We ran r2SCAN+rVV10 on CaLaSb$_{4}$ in Cmmm and found that its width of the energy range where the principal components of Re ε differ in sign is 2.02 eV and its mean interband ε″ (800–2500 nm) is 20.

We ran r2SCAN on Ca$_{2}$Cu$_{2}$Sn$_{3}$ in C2/m and found that its width of the energy range where the principal components of Re ε differ in sign is 0.00 eV and its mean interband ε″ (800–2500 nm) is 36.

We ran r2SCAN on MnRh$_{4}$Al$_{5}$ in P4/mmm and found that its width of the energy range where the principal components of Re ε differ in sign is 0.00 eV and its mean interband ε″ (800–2500 nm) is 33.

We ran r2SCAN on CaTi$_{2}$N$_{3}$ in Immm and found that its width of the energy range where the principal components of Re ε differ in sign is 0.00 eV and its mean interband ε″ (800–2500 nm) is 9.2.

We ran r2SCAN+rVV10 on ZnBi in P6$_{3}$/mmc and found that its width of the energy range where the principal components of Re ε differ in sign is 0.00 eV and its mean interband ε″ (800–2500 nm) is 29.

We ran r2SCAN on MgPd7Sb2As2 in I4/mmm and found that its width of the energy range where the principal components of Re ε differ in sign is 0.00 eV and its mean interband ε″ (800–2500 nm) is 48.

We ran r2SCAN on Co$_{2}$CuGe in I4/mmm and found that its width of the energy range where the principal components of Re ε differ in sign is 0.00 eV and its mean interband ε″ (800–2500 nm) is 37.

When RhIr$_{2}$Sn$_{4}$ in R-3m is calculated with r2SCAN, the width of the energy range where the principal components of Re ε differ in sign is 0.00 eV and the mean interband ε″ (800–2500 nm) is 29.

We ran r2SCAN on Mg$_{3}$HfIn$_{4}$ in I4/mmm and found that its width of the energy range where the principal components of Re ε differ in sign is 0.00 eV and its mean interband ε″ (800–2500 nm) is 55.

We ran r2SCAN on Ag$_{7}$Ga$_{3}$ in C2/m and found that its width of the energy range where the principal components of Re ε differ in sign is 0.00 eV and its mean interband ε″ (800–2500 nm) is 45.

When HfCu$_{4}$ZnAl$_{2}$ in R-3m is calculated with r2SCAN, the width of the energy range where the principal components of Re ε differ in sign is 0.00 eV and the mean interband ε″ (800–2500 nm) is 32.

When La$_{3}$Ag$_{4}$Al$_{2}$ in C2/m is calculated with r2SCAN, the width of the energy range where the principal components of Re ε differ in sign is 0.00 eV and the mean interband ε″ (800–2500 nm) is 41.

When Sn$_{4}$AsTe$_{2}$S in P2/m is calculated with r2SCAN+rVV10, the width of the energy range where the principal components of Re ε differ in sign is 0.00 eV and the mean interband ε″ (800–2500 nm) is 24.

We ran r2SCAN on ScCu$_{2}$Ga$_{2}$ in Immm and found that its width of the energy range where the principal components of Re ε differ in sign is 0.00 eV and its mean interband ε″ (800–2500 nm) is 36.

When IrCu$_{3}$Zn in P2$_{1}$/m is calculated with r2SCAN, the width of the energy range where the principal components of Re ε differ in sign is 0.00 eV and the mean interband ε″ (800–2500 nm) is 44.

When Zr$_{4}$PdAu in Cmmm is calculated with r2SCAN, the width of the energy range where the principal components of Re ε differ in sign is 0.00 eV and the mean interband ε″ (800–2500 nm) is 37.

When ordered HfPtCuIn$_{0.5}$Al$_{0.5}$ in P-4m2 is calculated with r2SCAN, the width of the energy range where the principal components of Re ε differ in sign is 0.00 eV and the mean interband ε″ (800–2500 nm) is 20.

When MgGa$_{4}$Al in P-6m2 is calculated with r2SCAN, the width of the energy range where the principal components of Re ε differ in sign is 0.00 eV and the mean interband ε″ (800–2500 nm) is 71.

When Ni$_{5}$As in Cmmm is calculated with r2SCAN, the width of the energy range where the principal components of Re ε differ in sign is 0.00 eV and the mean interband ε″ (800–2500 nm) is 56.

When Y$_{4}$Pt$_{2}$O in P2$_{1}$/m is calculated with r2SCAN, the width of the energy range where the principal components of Re ε differ in sign is 0.00 eV and the mean interband ε″ (800–2500 nm) is 34.

We ran r2SCAN+rVV10 on Ni$_{3}$IrTe$_{8}$ in C2/m and found that its width of the energy range where the principal components of Re ε differ in sign is 0.00 eV and its mean interband ε″ (800–2500 nm) is 40.

We ran r2SCAN on MgCo$_{2}$NiC in P4/mmm and found that its width of the energy range where the principal components of Re ε differ in sign is 0.00 eV and its mean interband ε″ (800–2500 nm) is 31.

We ran r2SCAN on Y$_{3}$MgNi$_{2}$ in P4/mmm and found that its width of the energy range where the principal components of Re ε differ in sign is 0.00 eV and its mean interband ε″ (800–2500 nm) is 24.

We ran r2SCAN on AuAlBi in P4/nmm and found that its width of the energy range where the principal components of Re ε differ in sign is 0.00 eV and its mean interband ε″ (800–2500 nm) is 47.